CaHgSi (Cmcm)
functional: r²SCAN
electrons per atom (filled shells, Hg 5d): 9.9
band centre from the Fermi level (filled shells, Hg 5d): -7.60 eV
electrons per atom (filled shells, Si 3p): 3.6
band centre from the Fermi level (filled shells, Si 3p): -3.19 eV

Tl$_2$CuGeCl$_5$ (Cmc2$_1$)
functional: r2SCAN+rVV10
electrons per atom (filled shells, Tl 6s): 1.9
band centre from the valence band top (filled shells, Tl 6s): -4.68 eV
electrons per atom (filled shells, Tl 6p): 0.8
electrons per atom (filled shells, Cu 3d): 9.8
band centre from the valence band top (filled shells, Cu 3d): -0.99 eV
electrons per atom (filled shells, Ge 4s): 1.9

YPd$_8$Ag$_2$ (C2/m)
functional: r²SCAN
electrons per atom (filled shells, Y 4d): 1.9
band centre from the Fermi level (filled shells, Y 4d): -2.82 eV
electrons per atom (filled shells, Pd 4d): 9.4
band centre from the Fermi level (filled shells, Pd 4d): -2.25 eV
electrons per atom (filled shells, Ag 4d): 9.8
band centre from the Fermi level (filled shells, Ag 4d): -4.21 eV

Mn$_7$FeO$_{10}$Cl$_3$ (Fm$\bar{3}$m)
functional: r2SCAN+U
electrons per atom (filled shells, Cl 3p): 5.6
band centre from the valence band top (filled shells, Cl 3p): -2.92 eV

KCrSn$_2$Br$_8$ (P$\bar{1}$)
functional: r2SCAN+U+rVV10
electrons per atom (filled shells, Sn 5p): 1.5
electrons per atom (filled shells, Br 4p): 5.4
band centre from the valence band top (filled shells, Br 4p): -2.08 eV

Nb$_6$MnAs$_2$ (P$\bar{6}$2m)
functional: r²SCAN
electrons per atom (filled shells, As 4p): 3.5
band centre from the Fermi level (filled shells, As 4p): -4.91 eV

BaCu3V2O8(OH)2 (P-1)
functional: r2SCAN+U
electrons per atom (filled shells, O 2p): 5.0
band centre from the valence band top (filled shells, O 2p): -2.87 eV
electrons per atom (filled shells, H 1s): 0.3
band centre from the valence band top (filled shells, H 1s): -7.24 eV

LaNi$_2$B$_2$ (C2/c)
functional: r²SCAN
electrons per atom (filled shells, La 5d): 2.2
band centre from the Fermi level (filled shells, La 5d): -3.08 eV
electrons per atom (filled shells, La 4f): 0.2
band centre from the Fermi level (filled shells, La 4f): -2.25 eV
electrons per atom (filled shells, Ni 3d): 8.7
band centre from the Fermi level (filled shells, Ni 3d): -2.51 eV

C15H10ClNOS2 (P-1)
functional: r2SCAN+rVV10
electrons per atom (filled shells, C 2p): 2.7
band centre from the valence band top (filled shells, C 2p): -4.60 eV
electrons per atom (filled shells, H 1s): 0.7
band centre from the valence band top (filled shells, H 1s): -5.42 eV
electrons per atom (filled shells, O 2p): 4.5
band centre from the valence band top (filled shells, O 2p): -3.41 eV

PuOs$_4$P$_{12}$ (Im$\bar{3}$)
functional: r²SCAN
electrons per atom (filled shells, Pu 6d): 2.4
electrons per atom (filled shells, Pu 5f): 5.4
band centre from the Fermi level (filled shells, Pu 5f): -1.35 eV
electrons per atom (filled shells, Os 5d): 7.1
band centre from the Fermi level (filled shells, Os 5d): -2.66 eV
electrons per atom (filled shells, P 3p): 3.4

TlHgICl$_2$ (P2$_1$/m)
functional: r2SCAN+rVV10
electrons per atom (filled shells, Tl 6s): 2.0
band centre from the valence band top (filled shells, Tl 6s): -3.33 eV
electrons per atom (filled shells, Tl 6p): 0.9
electrons per atom (filled shells, Hg 5d): 9.9
band centre from the valence band top (filled shells, Hg 5d): -5.68 eV
electrons per atom (filled shells, I 5p): 5.2

TiIr$_2$Pd (P4/mmm)
functional: r²SCAN
electrons per atom (filled shells, Ti 3d): 2.8
band centre from the Fermi level (filled shells, Ti 3d): -2.73 eV
electrons per atom (filled shells, Ir 5d): 7.9
band centre from the Fermi level (filled shells, Ir 5d): -3.22 eV
electrons per atom (filled shells, Pd 4d): 9.1
band centre from the Fermi level (filled shells, Pd 4d): -4.08 eV

LaCuNb$_2$O$_7$Cl (P4/mmm)
functional: r2SCAN+U
electrons per atom (filled shells, Nb 4d): 2.5
band centre from the valence band top (filled shells, Nb 4d): -4.30 eV
electrons per atom (filled shells, O 2p): 4.8
band centre from the valence band top (filled shells, O 2p): -2.83 eV
electrons per atom (filled shells, Cl 3p): 5.6
band centre from the valence band top (filled shells, Cl 3p): -1.11 eV

LaMg$_2$Zn$_3$ (P6/mmm)
functional: r²SCAN
electrons per atom (filled shells, La 5d): 3.1
band centre from the Fermi level (filled shells, La 5d): -1.66 eV
electrons per atom (filled shells, La 4f): 0.2
band centre from the Fermi level (filled shells, La 4f): -1.01 eV
electrons per atom (filled shells, Zn 3d): 10
band centre from the Fermi level (filled shells, Zn 3d): -7.33 eV

Mn$_3$O$_2$F$_4$ (C2)
functional: r2SCAN+U
electrons per atom (filled shells, Mn 3d): 4.9
band centre from the Fermi level (filled shells, Mn 3d): -4.00 eV
electrons per atom (filled shells, O 2p): 5.1
band centre from the Fermi level (filled shells, O 2p): -3.86 eV
electrons per atom (filled shells, F 2p): 5.7
band centre from the Fermi level (filled shells, F 2p): -5.90 eV

ZnCoO$_3$ (P$\bar{1}$)
functional: r2SCAN+U
electrons per atom (filled shells, Zn 3d): 9.9
band centre from the valence band top (filled shells, Zn 3d): -4.73 eV
electrons per atom (filled shells, Co 3d): 6.9
band centre from the valence band top (filled shells, Co 3d): -3.49 eV
electrons per atom (filled shells, O 2p): 5.0
band centre from the valence band top (filled shells, O 2p): -3.27 eV

La$_4$NS$_3$Cl$_3$ (P6$_3$mc)
functional: r²SCAN
electrons per atom (filled shells, S 3p): 4.7
band centre from the valence band top (filled shells, S 3p): -1.26 eV
electrons per atom (filled shells, Cl 3p): 5.4
band centre from the valence band top (filled shells, Cl 3p): -3.48 eV

LaMgNiSn2 (P4/nmm)
functional: r²SCAN
electrons per atom (filled shells, La 5d): 2.3
band centre from the Fermi level (filled shells, La 5d): -2.34 eV
electrons per atom (filled shells, La 4f): 0.2
band centre from the Fermi level (filled shells, La 4f): -1.46 eV
electrons per atom (filled shells, Ni 3d): 8.9
band centre from the Fermi level (filled shells, Ni 3d): -1.88 eV

Sc$_6$Sn$_2$Si (P$\bar{6}$2m)
functional: r²SCAN
electrons per atom (filled shells, Sc 3d): 1.9
band centre from the Fermi level (filled shells, Sc 3d): -1.57 eV
electrons per atom (filled shells, Sn 5s): 1.4
band centre from the Fermi level (filled shells, Sn 5s): -7.77 eV
electrons per atom (filled shells, Sn 5p): 3.5
band centre from the Fermi level (filled shells, Sn 5p): -2.39 eV

La$_3$Ir (Pnma)
functional: r²SCAN
electrons per atom (filled shells, La 5d): 2.2
band centre from the Fermi level (filled shells, La 5d): -1.59 eV
electrons per atom (filled shells, La 4f): 0.2
band centre from the Fermi level (filled shells, La 4f): -1.74 eV
electrons per atom (filled shells, Ir 5d): 7.9
band centre from the Fermi level (filled shells, Ir 5d): -2.72 eV

CuAs$_2$F$_8$ (C2/m)
functional: r2SCAN+U+rVV10
electrons per atom (filled shells, Cu 3d): 9.1
band centre from the valence band top (filled shells, Cu 3d): -2.83 eV
electrons per atom (filled shells, As 4s): 1.6
band centre from the valence band top (filled shells, As 4s): -6.19 eV
electrons per atom (filled shells, As 4p): 1.3
band centre from the valence band top (filled shells, As 4p): -4.08 eV

mangangordonite (MnAl$_2$(PO$_4$)$_2$(OH)$_2$·8H$_2$O)
functional: r2SCAN+U
electrons per atom (filled shells, Mn 3d): 5.2
band centre from the valence band top (filled shells, Mn 3d): -1.80 eV
electrons per atom (filled shells, Al 3p): 0.7
band centre from the valence band top (filled shells, Al 3p): -6.17 eV
electrons per atom (filled shells, H 1s): 0.4
band centre from the valence band top (filled shells, H 1s): -8.10 eV

Zr$_3$NiIr$_2$Ga$_2$Al (Amm2)
functional: r²SCAN
electrons per atom (filled shells, Zr 4d): 3.0
band centre from the Fermi level (filled shells, Zr 4d): -2.79 eV
electrons per atom (filled shells, Ni 3d): 8.9
band centre from the Fermi level (filled shells, Ni 3d): -2.19 eV
electrons per atom (filled shells, Ir 5d): 8.0
band centre from the Fermi level (filled shells, Ir 5d): -3.25 eV

Zr$_6$AuAl (P4/mmm)
functional: r²SCAN
electrons per atom (filled shells, Zr 4d): 3.1
band centre from the Fermi level (filled shells, Zr 4d): -1.42 eV
electrons per atom (filled shells, Au 5d): 9.5
band centre from the Fermi level (filled shells, Au 5d): -4.89 eV
electrons per atom (filled shells, Al 3p): 2.5
band centre from the Fermi level (filled shells, Al 3p): -2.09 eV

Ca6Pd2Bi (Immm)
functional: r²SCAN
electrons per atom (filled shells, Pd 4d): 9.7
band centre from the Fermi level (filled shells, Pd 4d): -3.00 eV
electrons per atom (filled shells, Bi 6s): 1.9
band centre from the Fermi level (filled shells, Bi 6s): -11.04 eV
electrons per atom (filled shells, Bi 6p): 4.8
band centre from the Fermi level (filled shells, Bi 6p): -2.54 eV

MnRuSi$_2$ (Pmma)
functional: r²SCAN
electrons per atom (filled shells, Mn 3d): 6.2
band centre from the Fermi level (filled shells, Mn 3d): -1.86 eV
electrons per atom (filled shells, Ru 4d): 7.6
band centre from the Fermi level (filled shells, Ru 4d): -3.33 eV
electrons per atom (filled shells, Si 3p): 2.7
band centre from the Fermi level (filled shells, Si 3p): -5.21 eV

Ca$_2$PbFeCl$_8$ (P2/m)
functional: r2SCAN+U+rVV10
electrons per atom (filled shells, Pb 6s): 2.0
band centre from the valence band top (filled shells, Pb 6s): -6.19 eV
electrons per atom (filled shells, Pb 6p): 1.2
electrons per atom (filled shells, Fe 3d): 6.2
band centre from the valence band top (filled shells, Fe 3d): -3.48 eV
electrons per atom (filled shells, Cl 3p): 5.7

Ba$_3$Pt$_2$In$_9$ (Immm)
functional: r²SCAN
electrons per atom (filled shells, In 5p): 2.3
band centre from the Fermi level (filled shells, In 5p): -2.78 eV

Mn$_3$NiAl$_4$ (Pmmm)
functional: r²SCAN
electrons per atom (filled shells, Mn 3d): 5.9
band centre from the Fermi level (filled shells, Mn 3d): -2.43 eV
electrons per atom (filled shells, Ni 3d): 8.9
band centre from the Fermi level (filled shells, Ni 3d): -2.21 eV
electrons per atom (filled shells, Al 3p): 2.4
band centre from the Fermi level (filled shells, Al 3p): -3.95 eV

NaTlAs2O6 (C2/c)
functional: r²SCAN
electrons per atom (filled shells, As 4p): 1.3
band centre from the valence band top (filled shells, As 4p): -5.47 eV
electrons per atom (filled shells, O 2p): 4.9
band centre from the valence band top (filled shells, O 2p): -3.20 eV

BaLa$_2$Ag$_2$Sn$_2$ (R$\bar{3}$m)
functional: r²SCAN
electrons per atom (filled shells, Ag 4d): 9.7
band centre from the Fermi level (filled shells, Ag 4d): -5.46 eV
electrons per atom (filled shells, Sn 5s): 1.5
band centre from the Fermi level (filled shells, Sn 5s): -7.55 eV
electrons per atom (filled shells, Sn 5p): 3.4
band centre from the Fermi level (filled shells, Sn 5p): -2.10 eV

Nb$_3$Fe$_5$Co$_3$Al (P3m1)
functional: r²SCAN
electrons per atom (filled shells, Nb 4d): 4.4
band centre from the Fermi level (filled shells, Nb 4d): -2.53 eV
electrons per atom (filled shells, Fe 3d): 6.7
band centre from the Fermi level (filled shells, Fe 3d): -2.66 eV
electrons per atom (filled shells, Co 3d): 7.8
band centre from the Fermi level (filled shells, Co 3d): -2.55 eV